Crystal, Space group, Case, Functional, Remark, Result, lab value
Ba-Ca-Pb compound BaCaPb, Pnma, "(100) plane strained biaxially by -1.5%, remaining dimensions unchanged", DFT (LDA), -, theoretical direct band gap 0.252 eV, -
Sr-Ca-Cu compound SrCa3Cu4, P3m1, -, DFT-HSE06, -, ΔHf -0.09 eV/atom, -
Ta2Ti3Si4, P21/c, -, PET-OMAD-S (machine-learned potential), -, V/N 14.7 A^3/atom, -
Ca-Pd-Ag compound Ca5PdAg4, P4/mmm, uniaxially strained by +1% along [100], MS-B86bl, -, electronic DOS in a window of about ±0.2 eV centered on the Fermi energy 0.571 states/eV per atom, -
Ag-Sn compound Ag3Sn5, Pmmm, -, AM05, -, V/N 22.7 A^3/atom, -
Cs2FeF5 (cesium iron fluoride), P4/mmm, -, DFT-r2SCAN, -, V/N 21.7 A^3/atom, -
HfTaGe (hafnium tantalum germanide), P4/nmm, at a pressure of 5 GPa, LAK, -, electronic DOS in a window of about ±0.2 eV centered on the Fermi energy 0.314 states/eV per atom, -
Cu2GeS3, Cm, ordered Cm structure, AM05, doubtful: it includes the strain energy of another functional's geometry, ΔHf -0.22 eV/atom, "Cu2GeS3 (Cc): formation enthalpy -213.7 kJ/mol (298 K, EMF)"
C5H9NSe3S, P1, -, HSE06+D3, -, theoretical direct band gap 2.654 eV, -
CrSn2O6 (chromium tin oxide), P4_2/mnm, "uniaxially strained by -2.4% along [110], zero transverse strain", v2-sregTM, -, maximum local spin moment 1.937 Bohr magnetons; median energy of optical transitions 5.019 eV, -
Cu2ZnSnSSe3, P1, -1% uniaxial strain along [001], DFT-r2SCAN, -, a-axis length 5.637 Å; b lattice parameter 5.644 Å; c 6.808 Å; density 5.434 g/cm3; mean distance to the closest neighbouring atom 2.360 Å; minimum distance from Zn to its nearest neighbors 2.348 Å, -
SrCdGeSe4, Ama2, -, DFT-HSE06, -, theoretical bandgap 2.45 eV, band gap 1.9 eV (orthorhombic)
Mg-Mn-Cu-Zn compound MgMnCu4Zn2, P4/mmm, -, vdW-DF2, -, ΔHf -0.03 eV/atom, -
HfZrSn2S8 (hafnium zirconium tin sulfide), C2/m, (001)-plane biaxial strain: -2.4%, DFT-PBEsol, -, V/N 22.1 A^3/atom, -
YbScRh2Te2 (ytterbium scandium rhodium telluride), P-4m2, "(001) plane strained biaxially by +1%, remaining dimensions unchanged", MS2, -, electronic DOS in a window of about ±0.2 eV centered on the Fermi energy 0.569 states/eV per atom, -
InGa4P2As3, Imm2, uniaxially strained by -2% along [010], DFT-PBEsol, -, V/N 22.3 A^3/atom, -